crystal  symmetry  theory  result
Cu1 Ga3 Zr2  No. 69  r2SCAN  ε′(633 nm) 5.2; imaginary part of the relative permittivity at 633 nm 19
Pd4 Ta1 Zn5  No. 123  r2SCAN  N(E_F) with SOC 0.31 per eV per atom
Zr2Cu2P3  C2/m  r2SCAN  R at λ = 450 nm 44 %; R at λ = 550 nm 46 %; R at λ = 633 nm 47 %; R at λ = 650 nm 47 %
Mg2NbIr  F-43m  r2SCAN  formation energy relative to the convex hull 63 meV per atom; cohesive energy 4.58 eV/atom; mass per unit volume 8.47 g/cc; heat of formation with spin-orbit effects included -0.332 eV/atom
WMo2MnB4  Amm2  r2SCAN  net magnetization 0.30 μB/atom
Cl6 K2 Sb1 Tl1  No. 146  r2SCAN+rVV10  m_e* 1.50 m₀
Br6 Li1 W1  No. 12  r2SCAN+U+rVV10  electron effective mass at 5° from the a axis 1.2 m₀; electron effective mass in a direction tilted 5 degrees from the perpendicular to the ab plane 10 m₀; b-axis electron effective mass 36 m₀
BaRh6Sb4  P-6m2  r2SCAN  C11 217 GPa; C12 113 GPa; C13 116 GPa; C33 213 GPa; C44 57.6 GPa